Calculated properties

r2SCAN run on Ga-I (110) surface finished: work function = 4.44 eV [observed: Ga (Cmce): work function = 4.12 eV (photoelectric)]
r²SCAN+U run on Li₄Mn₃OF₁₁ (P1, no. 1) finished: bulk modulus = 55 GPa
r²SCAN+rVV10 run on Ge₂Te₃ (P3̄, no. 147) finished: volume = 35.7 Å³ per atom
r2SCAN run on ScMgGa₂ (001) surface (Amm2, no. 38) finished: adsorption energy of whole H2 in r2SCAN = -0.19 eV